Computed values

rev-vdW-DF2 run on DySbTe3 in R3m finished: mass density = 6.69 g/cm^3, energy relative to competing phases = 34 meV atom⁻¹
r2SCAN run on orthorhombic Ca-Pd-Cu compound CaPdCu in No. 74 finished: mass density = 6.57 g/cm^3, energy relative to competing phases = -3 meV atom⁻¹, cohesion energy = 3.85 eV atom⁻¹, total density of states (TDOS) at EF = 0.29 per eV per atom
r2SCAN+rVV10 run on tetragonal TlBC4N4 in No. 88 finished: mass density = 3.14 g/cm^3, energy relative to competing phases = 510 meV atom⁻¹, cohesion energy = 5.65 eV atom⁻¹ [experiment: density = 2.895 g/cm³ (tetragonal, calculated from X-ray cell)]
r2SCAN+rVV10 run on orthorhombic perovskite YCoO3, no spin finished: mass density = 6.42 g/cm^3, cohesion energy = 6.25 eV atom⁻¹
r2SCAN run on hexagonal Sr-Y-In compound SrYIn in No. 194 finished: mass density = 5.02 g/cm^3, energy relative to competing phases = 78 meV atom⁻¹, cohesion energy = 3.18 eV atom⁻¹, total density of states (TDOS) at EF = 0.18 per eV per atom
r2SCAN+rVV10 run on cubic lead yttrium oxide (Pb2Y2O7) in No. 227 finished: mass density = 7.76 g/cm^3, energy relative to competing phases = -40 meV atom⁻¹, cohesion energy = 5.52 eV atom⁻¹
r2SCAN+D4 run on Ta3Te4Se2 in C2/m finished: mass density = 8.67 g/cm^3, energy relative to competing phases = 11 meV atom⁻¹, total density of states (TDOS) at EF = 0.35 per eV per atom
r2SCAN run on tetragonal Ni-V-Ga compound Ni2VGa in No. 139 finished: mass density = 8.29 g/cm^3, cohesion energy = 4.51 eV atom⁻¹, total density of states (TDOS) at EF = 0.54 per eV per atom
r2SCAN+rVV10 run on triclinic RbSb2Se4 in No. 2 finished: mass density = 5.12 g/cm^3, energy relative to competing phases = -15 meV atom⁻¹, cohesion energy = 3.05 eV atom⁻¹
r2SCAN+rVV10 run on trigonal Ca-Mg-Bi compound CaMg2Bi2 in No. 164 finished: mass density = 5.66 g/cm^3, cohesion energy = 2.89 eV atom⁻¹ [experiment: density = 5.8 g/cm³ (Al2CaSi2 type, direct density measurement)]
r2SCAN run on orthorhombic vanadium manganese phosphide (VMnP2) in No. 26, no spin finished: mass density = 5.69 g/cm^3, cohesion energy = 4.29 eV atom⁻¹, total density of states (TDOS) at EF = 0.503 per eV per atom
r2SCAN run on hexagonal Gd-Cu-Zn compound GdCu2Zn in No. 194 finished: mass density = 8.33 g/cm^3, energy relative to competing phases = 21 meV atom⁻¹, cohesion energy = 3.56 eV atom⁻¹, total density of states (TDOS) at EF = 0.47 per eV per atom
r2SCAN run on Pd3Se4 in R-3m finished: mass density = 5.01 g/cm^3, energy relative to competing phases = 214 meV atom⁻¹, cohesion energy = 3.35 eV atom⁻¹
r2SCAN run on MnP-type IrSi in No. 62 finished: mass density = 12.95 g/cm^3, energy relative to competing phases = -28 meV atom⁻¹, cohesion energy = 6.61 eV atom⁻¹, total density of states (TDOS) at EF = 0.35 per eV per atom [experiment: density = 13.065 g/cm³ (X-ray)]
r2SCAN run on rhombohedral Lu-Fe-Co compound LuFe2Co in No. 166 finished: mass density = 9.72 g/cm^3, energy relative to competing phases = 36 meV atom⁻¹, cohesion energy = 4.73 eV atom⁻¹, total density of states (TDOS) at EF = 0.41 per eV per atom
r2SCAN+rVV10 run on orthorhombic strontium niobium oxide (SrNb2O4) in No. 57 finished: mass density = 6.02 g/cm^3, energy relative to competing phases = -23 meV atom⁻¹, cohesion energy = 6.78 eV atom⁻¹
r2SCAN run on cubic Mo-Mn-Ni compound MoMn3Ni12 in No. 229 finished: mass density = 8.87 g/cm^3, energy relative to competing phases = 16 meV atom⁻¹, cohesion energy = 4.60 eV atom⁻¹, total density of states (TDOS) at EF = 0.72 per eV per atom
r2SCAN+rVV10 run on C6H4B2O4 in Pbca finished: mass density = 1.70 g/cm^3, energy relative to competing phases = 430 meV atom⁻¹, cohesion energy = 5.60 eV atom⁻¹
r2SCAN+rVV10 run on orthorhombic Ag8Sn3VTe4S8 in No. 42 finished: mass density = 5.41 g/cm^3, energy relative to competing phases = 118 meV atom⁻¹, cohesion energy = 3.41 eV atom⁻¹
r2SCANh run on triclinic bismuth gallium iridium oxide (Bi8GaIr7O32) in No. 1 finished: mass density = 9.96 g/cm^3, energy relative to competing phases = 55 meV atom⁻¹
r2SCAN run on monoclinic La3O3Se in No. 12 finished: mass density = 5.92 g/cm^3, energy relative to competing phases = 86 meV atom⁻¹, cohesion energy = 6.48 eV atom⁻¹
r2SCAN+rVV10 run on Cu2AuAsTe4 in I-42m finished: mass density = 6.92 g/cm^3, energy relative to competing phases = 61 meV atom⁻¹, cohesion energy = 3.15 eV atom⁻¹, total density of states (TDOS) at EF = 0.22 per eV per atom
r2SCAN+rVV10 run on hexagonal AuCN in No. 183 finished: mass density = 7.62 g/cm^3, energy relative to competing phases = 396 meV atom⁻¹, cohesion energy = 5.06 eV atom⁻¹ [experiment: density = 7.14 g/cm³ (293 K)]
r2SCAN run on rhombohedral Li-Mg compound Li4Mg in No. 166 finished: mass density = 0.82 g/cm^3, energy relative to competing phases = 9 meV atom⁻¹, cohesion energy = 1.62 eV atom⁻¹, total density of states (TDOS) at EF = 0.39 per eV per atom